Simulation summary

(2×1)-reconstructed Ge(100) surface with each dimer atom capped by a single H, band of the C-H stretch of CH2 bonded to C and N (the lower in wavenumber of 2 such; one mode per cell) at the reacting site after the step Ge-H* + Hf(NEtMe)4 → Ge-NEtMe* + HfH(NEtMe)3, 1.3 nm² surface cell
functional: r2SCAN+rVV10
remark: not checked against measurements; the product may have lower forms
infrared intensity (per cell, field normal to the surface): 1.2 km/mol

4H-carborundum, Si interstitial, 4H polytype, charge +1, spin 1/2, about C1 symmetry, nucleus: Si with 3 C at 1.84 to 1.86 Å and 6 Si at 2.31 to 2.36 Å, part of the defect, 2.36 Å from the atom with the most spin
functional: HSE06 hybrid DFT
remark: this charge is never the stable one; probably depends on the cell's size; sensitive to the k-mesh
net spin on the atom (in its Voronoi cell): 0.040 electrons
net s spin on the atom (in its PAW sphere): 0.002 electrons
net p spin on the atom (in its PAW sphere): 0.010 electrons
net d spin on the atom (in its PAW sphere): 0.009 electrons